Within r²SCAN, La4Pd3Ga (Pmm2) is found to have a mean atomic volume of 26.3 Å³ per atom.

ZrNbMoIr (F-43m) was studied in r²SCAN, where its mean atomic volume equals 17.1 Å³ per atom.

Within r²SCAN+U, BiNi2InO6 (R3) is found to have a mean atomic volume of 11.6 Å³ per atom.

Within r²SCAN, BaHf2F11 (Ibam) is found to have a mean atomic volume of 17.7 Å³ per atom.

Within r²SCAN, YPt10Bi (Pmmm) is found to have a mean atomic volume of 18.2 Å³ per atom.

Mg2IrZn (Cmcm) was studied in r²SCAN, where its mean atomic volume equals 16.5 Å³ per atom.

Cr3O5(OH) (Cm) was studied in r²SCAN+U, where its mean atomic volume equals 9.2 Å³ per atom.

Cs5CuP2 (P63/mmc) was studied in r²SCAN+rVV10, where its mean atomic volume equals 38.3 Å³ per atom.